Computed values

1. intermediate species in the vapor-phase ligand exchange of HfF4 with Ga(CH3)3 producing Hf(CH3)F3 and Ga(CH3)2F, singlet, with both the old and the new bonds: ωB97X-D3(BJ) entropy difference ΔS vs. free reactants (298 K, 1 bar) -164.7 J/(mol K), additional inter-reactant Hf–Ga bond distance 2.78 angstrom, Hf–Ga Mayer BO (additional inter-reactant bond) 0.12, additional inter-reactant Hf–C bond distance 2.72 angstrom, Hf–C Mayer BO (additional inter-reactant bond) 0.24, Hirshfeld charge of the first reactant fragment -0.23 e
2. orthorhombic zirconium disilicide (Cmcm), V_Si–B complex, the lowest of the inequivalent Si sites: r2SCAN+rVV10 on rescaled r2SCAN geometries (remark: not checked against measurements) log₁₀(N_vac/N_host) for a trapped B fraction of 0.5 at T = 100 °C -42.3, log₁₀(N_vac/N_host) for a trapped B fraction of 0.5 at T = 400 °C -23.7, log₁₀(N_vac/N_host) for a trapped B fraction of 0.5 at T = 800 °C -15.1
3. Pca2₁ HfO2 with Sc on 9.38% and V on 9.38% of the cation sites, stress-free, one quasi-random Hf26Sc3V3O64 cell, single domain, axis 1 the long one and 3 along the polarization as counted from fluorite: r2SCAN+rVV10 (remark: not checked against measurements; uncertain, as one strain is very soft; functionals disagree widely) piezoelectric coefficient d33 -4.4 pm/V
4. bixbyite In2O3 (Ia-3), Bi on In's site, charge +1, spin 1/2, on the In site with 6 O at a mean 2.19 Å, about C2 symmetry, nucleus: O with 1 Bi at 2.17 Å and 3 In at 2.21 to 2.26 Å, 2.17 Å from the atom with the most spin, mean of 2 alike: DFT-HSE06 a_iso(¹⁷O) -64.2 MHz, axial component of the ¹⁷O hyperfine tensor, (A∥ − A_iso)/2 -23.1 MHz, ¹⁷O quadrupole coupling constant -2.91 MHz, asymmetry parameter η 0.63, spin-up minus spin-down electron count in the atom's Voronoi cell 0.135 electrons, s-orbital spin population in the atom's PAW sphere 0.008 electrons
5. amorphous In-Ga oxide (In:Ga = 2:1), O atom (bonded to 3 In and 1 Ga; 3.31 Å from the defect) at interstitial H (charge -1; as a hydroxyl; nearest metals In at 2.8 Å, In at 2.9 Å, Ga at 2.9 Å, In at 3.0 Å and In at 3.1 Å): DFT-r2SCAN (remark: such values missed their lab check; a learned potential made the glass; metals trap two of the electrons, and in HSE06 such forms are almost never as stable as charge +1; includes a lasting rearrangement of the glass) ¹⁷O quadrupolar coupling constant C_Q 2.89 MHz, electric field gradient asymmetry parameter 0.43
6. free-standing rutile (P42/mnm) TiO2(110) slab with 4 cation layers, 2×1 cell, with 1 × (3 O replaced by 2 N) on each face per 38 Å² cell: one-shot HSE06 on r2SCAN+rVV10 orbitals and geometries (remark: this method missed its lab check; the k-mesh can miss a band edge) bulk-referenced ionization potential (average of the two surfaces) 7.23 eV
7. monoclinic gallium(III) oxide, Ga vacancy next to a Sn-on-Ga substitution, charge 0, spin 1, on the Ga site with 4 O at a mean 1.84 Å and the Ga site with 4 O at a mean 1.84 Å, about C2h symmetry, nucleus: O with 2 Ga at 1.98 Å, with the most spin, mean of 2 alike: DFT-HSE06 smallest-magnitude principal value of the ¹⁷O hyperfine tensor 44.4 MHz, oxygen-17 hyperfine interaction tensor eigenvalue with the middle absolute value 45.6 MHz, ¹⁷O HFC principal value Aii (greatest in magnitude) -159 MHz, core-polarization contribution to the ¹⁷O isotropic hyperfine coupling constant 58.2 MHz
8. layered hexagonal polymorph of ZnO (kept unbuckled) with sodium on 8.33% of the metal sites and 4.17% of the oxygen sites vacant for charge balance, stress-free, one quasi-random Zn44Na4O46 cell: DFT-r2SCAN (remark: not checked against measurements) cell parameter a 3.459 angstrom, lattice parameter c 4.445 angstrom
9. the aqueous cleavage of the Al-P bond of Al(OH)2(H2O)-PH2 (a cluster model of AlP) by HF, 3 further explicit waters, etchant at 1 mol/L, a path on which the metal first binds the new group: r2SCAN-D4/SMD//B3LYP-D4 (remark: this method missed its lab check; no saddle was found, so a constrained structure stands in for it; includes the metal's uptake of water; the metal may hold too few waters) Gibbs free energy of TS3 (Al-P bond cleavage) relative to the separated reactants at 25 °C -98.7 kJ/mol
10. clean (001) facet of m-ZrO2, etch step SF6(g) → F (on 2 Zr) + SF5 (on 1 O and 1 Zr) (SF6 breaking its S-F bond), 1.07 nm² cell: transition-state theory on HSE06-D3(BJ)//r2SCAN+rVV10 (remark: not checked against measurements; a lower path may exist; the surface is metastable, as it has a lower form) log10 of the reaction rate per free site (s⁻¹) from the gas at 1 Torr and 25 °C -16.9, log10 of the reaction rate per free site (s⁻¹) from the gas at 1 Torr and 250 °C -8.1, log10 of the reaction rate per free site (s⁻¹) from the gas at 1 Torr and 600 °C -3.1, log10 of the surface reaction rate constant in s⁻¹ at 25 °C, from the adsorbed state -11.4, log10 of the surface reaction rate constant in s⁻¹ at 250 °C, from the adsorbed state -0.5, log10 of the surface reaction rate constant in s⁻¹ at 600 °C, from the adsorbed state 5.3
11. amorphous Ga-Zn oxide (Ga:Zn = 2:1), H atom (neighbours Ga at 1.65 Å (which has 3 O), Ga at 1.79 Å (2 O); nearest O at 2.54 and 2.60 Å) at an O vacancy holding one H (charge -1; as H on metal; the missing O was bonded to 2 Ga and 1 Zn; nearest metals Ga at 1.4 Å, Zn at 1.8 Å, Ga at 2.2 Å, Ga at 3.1 Å and Ga at 3.2 Å): HSE06 on r2SCAN geometries (remark: such values missed their lab check, which had only other elements; a learned potential made the glass; metals trap two of the electrons) ²H quadrupolar coupling constant (C_Q) 0.061 MHz, electric field gradient asymmetry parameter 0.53
12. the gas-phase protolysis ScBr3 + PH3 → Sc(PH2)Br2 + HBr: collision-limit rate theory on CCSD(T)//ωB97X-D3(BJ) (remark: the same calculation in ωB97M-V missed its lab check on rates; no saddle was found, and the real rate may be far lower) upper bound on log10 k_HPL at 100 °C (k in cm³/molecule/s) -30.6, upper bound on log10 k_HPL at 200 °C (k in cm³/molecule/s) -25.9, upper bound on log10 k_HPL at 300 °C (k in cm³/molecule/s) -22.7, upper bound on log10 k_HPL at 400 °C (k in cm³/molecule/s) -20.5
13. Ge-H scission in the SiGe cluster model GeH(SiH3)2-H by HF in the presence of H3O⁺ in water, 3 further explicit waters, etchant at 1 mol/L, its parts already together, direct path with no adduct: LC-ωPBE-D3(BJ)/SMD//B3LYP-D4 (remark: this method missed its lab check; ωB97M-V's barriers for Ge and SiGe are far above those from measured etch rates) overall free-energy barrier ΔG‡ (25 °C, largest climb from the reactants or any earlier minimum) 142.2 kJ/mol, log10 k (Eyring, per bond, k in s⁻¹, 25 °C, 1 M preassociated etchant) -12.1
14. monoclinic hafnia, O vacancy next to a W-on-Hf substitution, on the O site with 4 Hf neighbours at a mean 2.20 Å, net spin 2 μB at charge 0 and 3 μB at charge -1, in a metastable form at charge -1: DFT-r2SCAN (remark: from an extrapolated curve; such barriers missed their lab check, and real ones can be far lower) classical barrier to electron trapping by the defect in charge state 0, from configuration-coordinate curves 0.09 eV, Marcus barrier for conduction-band electron capture by the 0 charge state 0.10 eV
15. reaction Si(OH)3-OGa(OH)2(H2O) + HF2⁻ (aqueous Si–O cleavage, Ga silicate cluster model), 3 further explicit waters, etchant at 1 mol/L, associative path: LC-ωPBE-D3(BJ)/SMD//B3LYP-D4 (remark: this method missed its lab check; includes the metal's uptake of water; the metal may hold too few waters; forms with a further bridge, which can be much lower, were left out) Gibbs energy change ΔG for forming the prereaction complex from the separated reactants at 25 °C -8.1 kJ/mol
16. α-quartz SiO2(0001) with 9.7 geminal silanols per nm², surface O atom (bonded to H and Si, and to Ti of the adsorbate; donating an H bond to O; 0.1 Å above the adsorbate-free surface's top heavy atom; one of 2 alike) beside intact adsorbed TiF4, coverage 0.70 per nm²: PBEsol ΔSCF on r2SCAN+rVV10 geometries (remark: its lab check passed, but had no case like this) binding energy Eb of the oxygen 1s level with respect to the vacuum level of the surface without adsorbates (calibrated to one measured line) 538.69 eV, O 1s chemical shift referenced to the substrate's own O 1s line 0.71 eV
17. w-aluminum nitride, Hf-on-Al substitution next to a B-on-Al substitution, charge 0, spin 1/2, about C1 symmetry, nucleus: Al with 4 N at 1.85 to 1.90 Å, 3.26 Å from the atom with the most spin: DFT-HSE06 (remark: the isotropic part lacks core polarization) ²⁷Al isotropic hyperfine coupling constant 48.4 MHz, ²⁷Al dipolar hyperfine coupling b (A∥ = a_iso + 2b) 2.41 MHz
18. antipolar Pbca-HfO2 with 6.25% of the host cations replaced by gadolinium and 1.56% of the oxygen sites left vacant to compensate, clamped to the polar phase's (001) plane at +1% biaxial strain, in its own lowest orientation, one quasi-random Hf30Gd2O63 cell: DFT-PBEsol (remark: not checked against measurements) energy relative to the polar orthorhombic Pca2_1 film -14.4 meV per formula unit
19. ClF3 on suspended monolayer hexagonal BN, coverage 0.74 per nm², intact: r2SCAN+rVV10 minimum nonbonded Cl(ads)···N(surf) distance 2.69 angstrom, largest change in Cl-F bond length on adsorption 0.030 angstrom
20. adlayer of vtms on Al/Cu-terminated θ-CuAl2(101), 1.41 nm² cell, vtms: vinyltrimethylsilane, SiC5H12: rev-vdW-DF2 (remark: a forced packing, past saturation) work function of the adsorbate-covered surface at 3.6 per nm² 3.99 eV, average QTAIM (Bader) charge per adsorbate at 3.6 nm⁻² -1.09 e
21. rutile GeO2 (P42/mnm), Si on Ge's site next to a vacancy of Ge, charge -2, spin 1, about C1 symmetry, nucleus: O with 3 Ge at 1.86 to 1.93 Å, 2.56 Å from the atom with the most spin: r2SCAN on HSE06 geometries (remark: in a test radical the isotropic part was over 25% off the all-electron value) a_iso(¹⁷O) -2.56 MHz, axial component of the ¹⁷O hyperfine tensor, (A∥ − A_iso)/2 -2.70 MHz
22. amorphous In-Zn oxide (In:Zn = 1:1), nearest metal to an H on metal at interstitial H (charge -1): r2SCAN ΔSCF (remark: not checked against measurements; a learned potential made the glass; without the cell's charged background, about 0.2 eV higher per unit of positive charge; some sites aren't minima in HSE06; some sites include a lasting rearrangement of the glass; most sites probably have a lower form) In 3d ⟨ΔEb⟩ over 11 In sites (zero at the mean In binding energy of the film without defects) -0.14 eV, lower end of the range of In 3d binding-energy shifts ΔEb at 11 In sites (zero at the In mean of the film without defects) -0.43 eV, maximum ΔEB(In 3d) over 11 In-occupied sites, referenced to the mean for In in the defect-free film 0.41 eV, relative In 3d binding energy (In mean in the defect-free film set to zero), mean across the 5 sites with 4 O + 1 H coordination -0.16 eV, relative In 3d binding energy (In mean in the defect-free film set to zero), mean across the 5 sites with 5 O + 1 H coordination -0.23 eV
23. zinc-blende GaP (F-43m), As on Ga's site, net spin 1 μB at charge +1 and 0 μB at charge 0: DFT-HSE06 (remark: such barriers missed their lab check, and real ones can be far lower) classical barrier to electron trapping by the defect in charge state +1, from configuration-coordinate curves 1.21 eV, Marcus barrier for conduction-band electron capture by the +1 charge state 1.13 eV, classical thermal barrier for hole capture from the 1D configuration-coordinate model, starting charge state 0 1.93 eV, Marcus barrier for valence-band hole capture by the 0 charge state 1.37 eV
24. a Si vacancy near the interface of SiO2 on 4H-SiC(11-20), 2.3 Å into the 4H-SiC from interface 1, at a site bonded to 4 C: DFT-HSE06 (remark: one site in one model; the defect moves or rebonds away from this site; a broken-symmetry spin state) net spin magnetic moment in charge state 0 0.00 μB, shortest C···C separation across the vacancy, charge state 0 1.53 angstrom, Hirshfeld spin on the main spin-bearing atom, C, q = 0 0.45 μB
25. SiHBr3(ads) → SiBr3(ads) + H(ads) on Si-terminated Mo5Si3(110): RPBE//rev-vdW-DF2 (remark: the saddle is mainly another motion than the bond's breaking; the reactant is unbound in this method, so this means little) transition-state energy relative to the adsorbed reactant 0.17 eV
26. the reaction HI* → H* + I* on Ni-terminated δ-Ni2Si(100) (axes b < a < c) precovered with 6.7 I per nm², 1.05 nm² cell: harmonic transition-state theory on rev-vdW-DF2 (remark: this method missed its lab check on clean surfaces' barriers; the barrier may be too high, as the path starts above the reactants' lowest state; any barrier to entering the layer is left out; the saddle is mainly another motion than the bond's breaking) log10(sr) at 300 °C, with sr the reactive sticking coefficient without blocking by the layer -0.3
27. gas-phase protolysis RhCp(CO)2 + HBr → RhBr(CO)2 + CpH: ωB97X-D3(BJ) ΔS_rxn at 298 K and 1 bar 33.4 J/(mol K), zero-point energy difference (products minus reactants) 8.1 kJ/mol
28. cluster of 3 tantalum atoms on adsorbate-free CoSi2(111) whose surface is a Si-Co-Si trilayer, lowest form found, unreacted with the surface: RPBE (remark: the same calculation in r2SCAN+rVV10 missed its lab check; a much lower form counts as reacted only by a slightly stretched bond; rests on an intact structure that is metastable against reacting with the surface) energy per atom to break the cluster up completely into isolated adatoms on the surface -0.63 eV, dissociation energy for loss of one atom as an isolated adatom 0.29 eV, per-atom energy with the bulk metal as zero 0.59 eV, binding energy per atom relative to free atoms (positive = bound) 6.88 eV
29. InGaAs2, primary As recoil, CuAu-ordered zinc blende structure, bonded to 2 Ga and 2 In, 144-atom cell at 0 K, kicked about 3° off [1-1-1], 66° from pointing at a bonded neighbour, on a line that passes 2.3 Å from the As atom 3.7 Å ahead: r2SCAN molecular dynamics (remark: not checked against measurements) stored energy E_stored of the relaxed displacement damage from a primary knock-on atom of 10.9 eV 6.05 eV, stored energy E_stored of the relaxed displacement damage from a primary knock-on atom of 11.9 eV 6.17 eV
30. the reaction MoO2(acac)2* → MoO(acac)2* + O* on Mo(321), acac: acetylacetonate: rev-vdW-DF2 (remark: the barrier may be far too high, as the path may not begin at the reactant's lowest pose) TS Mo···O distance (bond cleavage) 3.42 angstrom, abs(ν_imag) at the TS, rigid slab 100 cm⁻¹, net Bader charge of the adsorbate at the transition state -3.19 e
31. beta-silicon nitride, Tc-on-Si substitution, net spin 0 μB at charge -1 and 1 μB at charge -2: HISS (remark: the carrier changes its orbital on the way; such barriers missed their lab check, and real ones can be far lower) Marcus barrier for conduction-band electron capture by the -1 charge state 0.07 eV
32. clean GaAs(110), reaction AsH3(g) → AsH2* + H* (dissociative adsorption; AsH2 goes to the Al atom and H to the As atom) at two bonded surface atoms (bare Al and bare As), 1.35 nm² cell: r2SCAN+rVV10 (remark: this method missed its lab check on barriers; a higher saddle may lie on the way) forward reaction barrier from the adsorbed state 1.09 eV, ETS relative to separated reactants 0.28 eV, reverse reaction barrier 0.61 eV